Computed values

compound, symmetry, system, method, result
ZnGeClF3, No. 62, -, r²SCAN+D4, E_f -2.08 eV per atom
RbTlS2, I4/mcm, carriers: electrons, "PBEsol, with HSE06's band energies", "percentage of n-type resistivity due to acoustic-phonon scattering, rounded to the nearest 5% 0.0 %; n-type density-of-states effective mass from HSE06 bands 0.35 m_e"
Mg3SbN, No. 221, "gap: HSE06, wavelength: 589, thickness: 500", "an independent-particle absorption spectrum with spin-orbit coupling (PBE, with HSE06's shift)", theoretical SOC-included offset of the absorption edge above Eg 0.17 eV; spread of the absorption onset energy E_onset between polarisations (with SOC) 0.00 eV; linear absorption coefficient at a wavelength of 589 nm including spin-orbit effects 9.47 per μm; solar cell efficiency limit η_max at 500 nm absorber thickness including spin-orbit interaction 27.7 %; SOC-included refractive index at a wavelength of 589 nm 3.93; birefringence at 589 nm with SOC 0.000
Ba3ZrTi2O9, No. 8, -, r²SCAN, V/N 13.5 A^3/atom
LiSr2TcO6, No. 87, -, HSE, theoretical smallest valence-to-conduction band separation at the same k-point 2.29 eV
Nb2Te, No. 129, -, "r²SCAN+rVV10, from the Fermi surface", directionally averaged Drude plasma energy 2.50 eV
LiSrBi, No. 62, -, r²SCAN+rVV10, mass density 5.88 g/cc; signed distance to the hull of all other phases (positive above) -84 meV per atom; cohesion energy 3.05 eV per atom
Hg2TaVS4, R3m, -, GGA-PBEsol, V/N 19.7 A^3/atom